Computed values

| crystal | system | method | remark | work function [eV] |
|---|---|---|---|---|
| SnZrTaSe6 | sheet | DFT (LDA) | - | 5.78 |
| ZrSeTe | sheet, strained +1% along both in-plane axes | PW91 | - | 4.91 |
| NbWS4 | sheet, +2.4% biaxial strain in its plane | DFT-PBE | - | 5.98 |
| SbNbSe4 | sheet, strained +0.75% along both in-plane axes | RPBE | - | 5.26 |
| Ge | sheet | DFT-PBEsol | doubtful | 4.59 |
| CdSnS3 | sheet, -0.75% biaxial strain in its plane | DFT-PBEsol | doubtful | 6.59 |
| TiSSe | sheet | MS2 | doubtful | 5.45 |
| CdO | sheet, strained -2.4% along both in-plane axes | DFT-PBE | - | 3.94 |